First-principles data

At the diffusion Monte Carlo on cohesion (with LDA's fixed nodes, against r²SCAN+rVV10) level, Ca2OI2 in No. 72 shows a change in cohesive energy on going from DFT to diffusion QMC of -0.28 eV atom⁻¹.
At the diffusion Monte Carlo on cohesion (with LDA's fixed nodes, against r²SCAN+rVV10) level, LiMgAlF6 in No. 150 shows a change in cohesive energy on going from DFT to diffusion QMC of -0.05 eV atom⁻¹.
At the diffusion Monte Carlo on cohesion (with LDA's fixed nodes, against r²SCAN) level, Ba5Sb4 in No. 64 shows a change in cohesive energy on going from DFT to diffusion QMC of -0.13 eV atom⁻¹.
At the diffusion Monte Carlo on cohesion (with LDA's fixed nodes, against r²SCAN+rVV10) level, Ca5P3H in No. 193 shows a change in cohesive energy on going from DFT to diffusion QMC of -0.39 eV atom⁻¹.